Simulation summary

Calculations on Fe2CoAs2P4 (P-1) (wavelength: 248) with HSE06 with independent particles, at long wavelengths yield a long-wave birefringence by independent particles on HSE06's bands of 0.025.
Calculations on monoclinic O7PbTi3 (P21/m, #11) with HSE06 with independent particles, at long wavelengths yield a long-wave birefringence by independent particles on HSE06's bands of 0.099 and a long-wave refractive index by independent particles on HSE06's bands of 2.16.
Calculations on monoclinic Ag2F8Mg (P21/c, #14) with HSE06 with independent particles, at long wavelengths yield a long-wave birefringence by independent particles on HSE06's bands of 0.410 and a long-wave refractive index by independent particles on HSE06's bands of 1.71.
With HSE06 with independent particles, at long wavelengths, we obtain for monoclinic MoO3 (Pc, #7) a long-wave birefringence by independent particles on HSE06's bands of 0.131 and a long-wave refractive index by independent particles on HSE06's bands of 2.29. When MoO3 (Pnma) is measured, the refractive index is 2.3.
With HSE06 with independent particles, at long wavelengths, we obtain for tetragonal AgInMg2Te4 (I-42m, #121) a long-wave birefringence by independent particles on HSE06's bands of 0.026 and a long-wave refractive index by independent particles on HSE06's bands of 2.50.
With HSE06 with independent particles, at long wavelengths, we obtain for monoclinic MgO3Pd (C2/m, #12) a long-wave birefringence by independent particles on HSE06's bands of 0.280 and a long-wave refractive index by independent particles on HSE06's bands of 2.34.
With HSE06 with independent particles, at long wavelengths, we obtain for monoclinic CsGe8H (P2/m, #10) a long-wave birefringence by independent particles on HSE06's bands of 0.270 and a long-wave refractive index by independent particles on HSE06's bands of 3.41.
Calculations on tetragonal Br5Cs3Mn (I4/mcm, #140) with HSE06 with independent particles, at long wavelengths yield a long-wave birefringence by independent particles on HSE06's bands of 0.001 and a long-wave refractive index by independent particles on HSE06's bands of 1.71.